DFT results

Task: estimate the HSE06 on r²SCAN geometries result for a Ga atom (bonded to 5 O; to 4 O without the defect; 3.64 Å from the defect) at an O vacancy holding one H (charge -1; as H on metal; the missing O was bonded to 3 Ga; nearest metals Ga at 1.4 Å, Ga at 1.5 Å, Ga at 2.6 Å, Ga at 2.8 Å and Ga at 3.4 Å) in glassy Ga2O3 (remark: such values missed their lab check; a learned potential made the glass; the structure isn't a minimum in HSE06; metals trap two of the electrons).
Answer: C_Q(⁷¹Ga) 16.8 MHz